* N dangling bond (backed by two Si) with added H near the interface of SiO2 on Si3N4 (model 2), at a depth of 1.6 Å in amorphous Si3N4 from interface 2: HSE06 (remark: one site in one model; one charge is only metastable; the glass itself may hold the carrier; a lower structure may be missing; the carrier is trapped on other atoms nearby; this method missed its lab check) thermodynamic charge-state transition energy (+1/0) measured from the valence band top of amorphous Si3N4 -0.05 eV